Computed values

An yttrium-on-barium substitution (Y_Ba) in rhombohedral barium metatitanate was studied in r2SCAN (remark: this charge state isn't settled), where its distance from the Y atom to its nearest neighbour, O (charge 0) equals 2.30 Å and its displacement of the Y atom from the lattice site (charge 0) equals 0.52 Å.